Calculated properties

formula, system, method, remark, result
single gas-phase pair of neutral Kr and Au atoms, "lowest electronic state found, relative to the separate atoms", scalar-relativistic LDA, not checked against measurements, interaction energy at a separation of 2.4 Å -0.008 eV; interaction energy at a separation of 2.6 Å -0.203 eV; interaction energy at a separation of 2.8 Å -0.240 eV; interaction energy at a separation of 3 Å -0.220 eV
hydrogen-covered 2×1 silicon (001) surface, "band of the Ge-H stretch of GeH2 bonded to two Si (4 modes per cell) at the reacting site before the step H* + H* → H2(g) (with one atom from each of two neighbouring top atoms that aren't dimerised (GeH-H and GeH-H); each site atom also has an outer H), 2.4 nm² cell", GGA-PBEsol, -, mean internuclear distance r of the bonds taking part in the stretch 1.545 Å
amorphous Ga-Zn oxide (Ga:Zn = 1:2), "O atom (bonded to 2 Ga and 1 Zn; 3.85 Å from the defect) at an O vacancy (charge 0; the missing O was bonded to 1 Ga and 2 Zn; nearest metals Zn at 1.4 Å, Ga at 1.5 Å, Zn at 2.2 Å, Ga at 3.2 Å and Ga at 3.5 Å)", r²SCAN, such values missed their lab check; a learned potential made the glass, ¹⁷O NMR quadrupolar coupling parameter C_Q 5.54 MHz; asymmetry parameter of the nuclear quadrupole interaction 0.51
La/Nb co-doped tetragonal ZrO2 (P42/nmc) with 3.12% La and 3.12% Nb on the cation sites, "stress-free, one quasi-random Zr30LaNbO64 cell", HSE06, not checked against measurements, theoretical energy band gap (counting any defect levels) 5.08 eV
Ag in place of one Si atom in the top plane of the Si-terminated MnP-type RhSi(011) surface, axes b < a < c, BEEF-vdW on rescaled rev-vdW-DF2 geometries, the same calculation in rev-vdW-DF2 missed its lab check on pure metals, energy to replace one silicon atom with silver using the elemental solids as reservoirs 1.47 eV; energy of the impurity at this site relative to the same kind of site 4.2 Å deep (negative means more stable here) -1.95 eV
(2×2) oxygen-covered Ru(0001) surface at 1/4 monolayer coverage in hcp sites, "reaction HfCl4 → HfCl3* + Cl* (dissociative adsorption), 1.01 nm² cell", transition-state theory on rev-vdW-DF2//r²SCAN+rVV10, r2SCAN+rVV10 missed its lab check on barriers, "log10[k(100 °C)/s⁻¹], starting from the adsorbed state 8.8; log10[k(200 °C)/s⁻¹], starting from the adsorbed state 9.6; log10[k(300 °C)/s⁻¹], starting from the adsorbed state 10.1; log10[k(400 °C)/s⁻¹], starting from the adsorbed state 10.5"
LaCl3(10-10), "reaction La* + Cl* + Hacac(g) → La(acac)* + HCl(g) at a top La atom (originally bonded to 8 Cl), 1.96 nm² cell", r²SCAN+rVV10, not checked against measurements, reaction energy for uptake of the ligand -0.24 eV
unsupported 8-cation-layer (001) slab cleaved from ferroelectric o-Hf0.5Zr0.5O2 (Pca21), "polar axis c, Hf and Zr in alternate planes, with 2 H2O taken up on each face and 1 × (H⁺ taken off on the positive face and H⁺ added on the negative face) per 26 Å² cell", r²SCAN+rVV10, not checked against measurements; sensitive to the arrangement of H; the k-mesh can miss a band edge, ionization energy at the positive polar face 6.01 eV; ionization energy of the negative polar surface 5.29 eV; χ (P⁺ surface) 1.67 eV; E_vac − E_CBM at the negative polar face 0.96 eV; theoretical energy band gap (counting any surface states) 4.33 eV